DFT results

Compound & Symmetry & Functional & DOS near E_F (about ±0.2 eV) [states/eV per atom] \\
\hline
Ca3Mg & Cmcm, No. 63 & MS-B86bl & 1.096 \\